Simulation summary

monoclinic PtAu3 (C2/m, monoclinic), neutral hydrogen in an interstitial position, simulation box of 32 atoms by rMS-RPBEl => electronic density of states near the Fermi level (within about 0.4 eV) 0.300 states/eV per atom
Fe8Ga (I4/mmm) by HISS => electronic density of states near the Fermi level (within about 0.4 eV) 0.318 states/eV per atom, near-EF spin polarization -36.91 %, highest spin magnetic moment among all atomic sites 3.023 μB
triclinic Se18S8I (P1, triclinic), small pair separation by LC-ωPBE (remark: doubtful: it includes the strain energy of another functional's geometry) => defect pairing energy (negative when pairing is favourable) -1.571 eV
Zr6InAl (Pm-3), neutral Al vacancy, 32-atom cell by GGA-PBEsol => electronic density of states near the Fermi level (within about 0.4 eV) 1.141 states/eV per atom
tetragonal CaPtCuGa2(100) surface (P4/nmm, tetragonal), thickness t = 6.4 Å by SG4 (remark: doubtful: it includes the strain energy of another functional's geometry) => surface energy σ 1.17 J/m^2
hexagonal tricobalt nitride by HSEsol => highest spin magnetic moment among all atomic sites 1.462 μB
MgPbSe2 (C2/m), (100) surface, 4.0 Å film by HSE06 => electron affinity (EA) 2.39 eV
monoclinic PtTe5(100) surface (P2/m, monoclinic), thickness t = 5.1 Å by HISS => computed band-gap energy 0.00 eV